formula  system  functional  remark  ¹⁷O quadrupolar coupling constant C_Q [MHz]  asymmetry parameter of the nuclear quadrupole interaction
amorphous form of InGaZnO4  O atom (bonded to 1 In, 2 Ga and 1 Zn; 3.55 Å from the defect) at interstitial H (charge -1; as a hydroxyl; nearest metals Zn at 2.3 Å, Ga at 2.3 Å, In at 2.6 Å, Ga at 2.7 Å and Ga at 3.2 Å)  DFT-r2SCAN  such values missed their lab check; a learned potential made the glass; it may ionize in a larger cell; metals trap two of the electrons, and in HSE06 such forms are almost never as stable as charge +1; includes a lasting rearrangement of the glass; the sign means little, as η is near 1  3.28  0.95